Calculated properties

SCAN run on monoclinic Ti10CdIn (space group C2/m) (remark: doubtful: it includes the strain energy of another functional's geometry) finished: E_form = -0.1 eV/atom
TPSS run on hexagonal Ru2Cu (space group P63/mmc) finished: density of states within about 0.2 eV of the Fermi energy = 1.155 states/eV per atom
SCAN+rVV10 run on monoclinic Mo3S5Se (space group Cm) finished: density of states within about 0.2 eV of the Fermi energy = 0.410 states/eV per atom
MACE-MPA-0 (machine-learned potential) run on cubic TiPdNiAl (space group F-43m) finished: longitudinal wave velocity of the polycrystalline aggregate = 5.051 km/s, aggregate shear-wave velocity VS = 1.973 km/s, Debye temperature from elastic constants = 276.0 K
PBEsol+U run on rhombohedral Mg2Cd2ZnTe5 (space group R3m) finished: electron effective mass m* = 0.10 mₑ
HSE06 run on orthorhombic Mg2HgSTe2 (space group Imm2) finished: E_form = -0.8 eV/atom
GAM run on AlPSiS (space group P3m1) (remark: doubtful: it includes the strain energy of another functional's geometry) finished: E_form = -0.2 eV/atom
evGW0@r2SCAN run on orthorhombic AlBNP (space group Pmc21), ε_biax = +1.5% in the (100) plane (remark: doubtful: the pseudopotential, basis or grid may have caused an error) finished: calculated electronic band gap = 1.7 eV
r2SCAN+D3(BJ) run on monoclinic CdBiSbF8 (space group Cm), using the MgBiSbF8 cell parameters finished: lowest optical-branch frequency at the BZ center (negative for an imaginary mode) = 39.76 1/cm
HSE06 run on ZnCdO4 (space group P21/c) finished: mean atomic volume = 11 Å^3/atom
r²SCAN run on tetragonal YSc2InN4 (space group P4/mmm) finished: E_form = -1.5 eV/atom
SCAN+rVV10 run on orthorhombic CsRbHgGeSe4 (space group I222) finished: harmonic average of the effective mass of holes over crystal directions = 0.667 mₑ, ΔE_mix vs. I-42m Rb2HgGeSe4 and I-42m Cs2HgGeSe4 = 2.573 meV atom⁻¹
LDA run on monoclinic Sn4S6TeSe (space group Pm) (remark: doubtful: it includes the strain energy of another functional's geometry) finished: E_form = -0.4 eV/atom
r2SCAN+rVV10 run on monoclinic BaSrGe4Sb4 (space group P2/m) finished: lowest optical-branch frequency at the BZ center (negative for an imaginary mode) = 40.31 1/cm
MACE-MPA-0 (machine-learned potential) run on Zr4AuInN2 (space group P-6m2) finished: E_form = -1.1 eV/atom
r²SCAN run on hexagonal-diamond Ge (space group P63/mmc), +3% shear strain between [0001] and [11-20] finished: lowest optical-branch frequency at the BZ center (negative for an imaginary mode) = 58.34 1/cm